{"compound": "monoclinic ordered Sr₀.₅Ca₀.₅I₂", "space_group": "No. 10", "system": "biaxial ε∥ = +1%, (100) plane", "method": "rVV10", "remark": "without LO-TO splitting", "ω_max(Γ) [cm⁻¹]": 184}
{"compound": "δ-AuSn", "space_group": "No. 194", "method": "DFT-HSE06", "remark": "without LO-TO splitting", "ω_max(Γ) [cm⁻¹]": 154}